DFT results

crystal & space group & case & functional & remark & net spin moment [μB/atom] \\
\hline
MnFe4 & Fmmm & (010) surface, 5.9 Å film & r2SCAN meta-GGA & doubtful & 2.55 \\
(001) orthorhombic Ti3Cr2N5 surface & Immm, orthorhombic & 7.3 Å film & MS-PBEl & - & 0.56 \\